First-principles data

Within PET-OMAD-S (machine-learned potential), CaRu2BGe2 (P4/mmm) (remark: without LO-TO splitting) is found to have a maximum zone-center phonon frequency (no LO-TO splitting) of 593 1/cm.
Within MACE-MPA-0 (machine-learned potential), MgMn3SeTe3 (Amm2) (remark: not the ground state; without LO-TO splitting) is found to have a maximum zone-center phonon frequency (no LO-TO splitting) of 248 1/cm.